Computed values

When the reaction MoO2(CH3C(O)CC(CH3)O)(acac)* → MoO2(acac)* + CH3C(O)CC(CH3)O* on Mo(110) (acac: acetylacetonate) is calculated with RPBE//rev-vdW-DF2 (remark: close to its periodic image, so may depend on the cell's size; the barrier may be too low, as DFT didn't follow the whole path; the barrier may be far too high, as the path may not begin at the reactant's lowest pose), the forward activation barrier from the adsorbed reactant is 0.24 eV.
When the reaction SiH2N(C(CH3)(NCH3))(CH3)* → Me-amd* + SiH2* on Ni/Si-terminated NiSi(111) (Me-amd: N,N'-dimethylacetamidinate) is calculated with RPBE//rev-vdW-DF2, the forward activation barrier from the adsorbed reactant is 0.61 eV.
When the reaction NH3* → NH2* + H* on Mo/Si-terminated tetragonal MoSi2(110) is calculated with r²SCAN+rVV10//rev-vdW-DF2 (remark: the same calculation in rev-vdW-DF2 missed its lab check), the forward activation barrier from the adsorbed reactant is 1.70 eV and the apparent activation barrier, referenced to the gas-phase reactant is 0.44 eV.
We ran optB88-vdW//rev-vdW-DF2 on CCHCHCHCCHC(a) → CCHCHCHC(a) + CHC(a) on the iridium (111) surface (remark: the same calculation in rev-vdW-DF2 missed its lab check) and found that its forward activation barrier from the adsorbed reactant is 1.56 eV.
When the reaction Ni(dmap)2* → Ni(CH3N(CH3)CHCH(CH3)O)(dmap)* + H* on Si-terminated NiSi2(111) (dmap: 1-dimethylamino-2-propoxide) is calculated with rev-vdW-DF2 (remark: this method missed its lab check), the forward activation barrier from the adsorbed reactant is 2.01 eV and the apparent activation barrier, referenced to the gas-phase reactant is 0.51 eV.
We ran RPBE//rev-vdW-DF2 on the formation of Al(N(CH$_3$)$_2$)* and C$_2$H$_5$* from Al(N(CH$_3$)$_2$)(C$_2$H$_5$)* on the Al$_3$Ta(110) surface terminated by aluminum (remark: the saddle has no imaginary mode on a rigid slab) and found that its forward activation barrier from the adsorbed reactant is 0.85 eV.
When Ru(CH$_2$CHCHCH$_2$)(CO)$_3$(a) → Ru(CH$_2$CHCHCH$_2$)(CO)$_2$(a) + CO(a) on the ruthenium (0001) surface is calculated with rev-vdW-DF2 (remark: this method missed its lab check), the forward activation barrier from the adsorbed reactant is 0.70 eV and the apparent activation barrier, referenced to the gas-phase reactant is -3.53 eV.
When the reaction RhCp(CO)2* → Rh(CO)2* + (Cp)* on Rh(111) is calculated with r²SCAN+rVV10//rev-vdW-DF2 (remark: the same calculation in rev-vdW-DF2 missed its lab check; it probably has a faster way to split; DFT didn't follow the whole path; the slab's lower magnetic state isn't used), the forward activation barrier from the adsorbed reactant is 0.42 eV and the apparent activation barrier, referenced to the gas-phase reactant is -3.22 eV.
We ran r²SCAN+rVV10//rev-vdW-DF2 on Ta(CH$_3$O)$_3$(a) → Ta(CH$_3$O)$_2$(a) + CH$_3$O(a) at the Si-terminated TaSi$_2$(10-12) surface (remark: the same calculation in rev-vdW-DF2 missed its lab check; the surface itself rearranges; only an estimate, as no saddle converged) and found that its forward activation barrier from the adsorbed reactant is 0.76 eV.
We ran rev-vdW-DF2 on the reaction Al(C2H5)2(acac)* → Al(C2H5)2* + acac* on Al/Ni-terminated NiAl(110) (acac: acetylacetonate) (remark: this method missed its lab check; DFT didn't follow the whole path) and found that its forward activation barrier from the adsorbed reactant is 1.15 eV and its apparent activation barrier, referenced to the gas-phase reactant is 0.08 eV.
We ran r²SCAN+rVV10//rev-vdW-DF2 on SiBr$_2$_ads → SiBr_ads + Br_ads on silicon-terminated TiSi$_2$(111) with the C54 structure (remark: the same calculation in rev-vdW-DF2 missed its lab check) and found that its forward activation barrier from the adsorbed reactant is 0.54 eV and its apparent activation barrier, referenced to the gas-phase reactant is -1.74 eV.
When *Al(CH$_2$CHCH$_2$)I → *Al(CH$_2$CHCH$_2$) + *I on the Al/Ir-terminated IrAl(110) facet is calculated with optB88-vdW//rev-vdW-DF2 (remark: the same calculation in rev-vdW-DF2 missed its lab check; DFT didn't follow the whole path), the forward activation barrier from the adsorbed reactant is 0.54 eV.
When the reaction Ta((CH3)3CN)(N(CH3)2)2N* → Ta((CH3)3CN)(N(CH3)2)N* + N(CH3)2* on N-terminated ε-TaN(10-11) is calculated with RPBE//rev-vdW-DF2, the forward activation barrier from the adsorbed reactant is 0.84 eV.
We ran r²SCAN+rVV10//rev-vdW-DF2 on *Ti(NH$_2$)F$_4$ → *Ti(NH)F$_4$ + *H on the N/Ti-terminated TiN(100) facet (remark: the same calculation in rev-vdW-DF2 missed its lab check) and found that its forward activation barrier from the adsorbed reactant is 1.32 eV.
When the surface reaction N(CH$_3$)$_2$* → CH$_3$NCH$_2$* + H* on the Si-terminated PtSi(011) surface (axes b < a < c) is calculated with RPBE//rev-vdW-DF2, the forward activation barrier from the adsorbed reactant is 0.86 eV.
When the reaction Zn(C2H5)* → Zn* + C2H5* on Cu(111) is calculated with optB88-vdW//rev-vdW-DF2 (remark: the same calculation in rev-vdW-DF2 missed its lab check), the forward activation barrier from the adsorbed reactant is 0.96 eV.